{"formula": "surface product of Mo(NMe2)4 + O-H* → O-Mo(NMe2)3* + NHMe2 on a-HfO₂ with 6.7 OH sites per square nanometer", "case": "H2 adsorbed, supercell area of 1.19 nm²", "xc": "r²SCAN+rVV10", "remark": "not checked against measurements; one patch of a glass that a learned potential made; the precursor's own reaction is doubtful", "adsorption energy for molecular (undissociated) adsorption, negative if favorable [eV]": -0.12}